{"compound": "wurtzite BeO", "space_group": "P63mc", "system": "F on O's site next to interstitial H, charge 0, Cs symmetry", "method": "HSE06 at r²SCAN's lattice", "mean separation of the defect's hydrogen atom from 2 neighbouring beryllium atoms [Å]": 1.383, "mean separation of the defect's fluorine atom from 2 neighbouring beryllium atoms [Å]": 1.558}